Simulation summary

| formula | symmetry | theory | remark | result |
|---|---|---|---|---|
| orthorhombic Be4SO3 | #38 | PBEsol | - | hole eff. mass (directional harmonic avg.) 0.503 mₑ; Voigt–Reuss–Hill shear modulus 84.76 GPa; E_Hill 214.5 GPa; Γ-point frequency of the computational cell's topmost phonon branch 901.2 cm^-1; energy of mixing ΔE_mix (reference states: BeO and BeS, both in space group P42/mnm) 233.5 meV atom⁻¹; ν_H 0.265 |
| tetragonal In3AlZn2Y6 | #107 | PBEsol | without LO-TO splitting | top zone-centre optical mode 231 cm^-1 |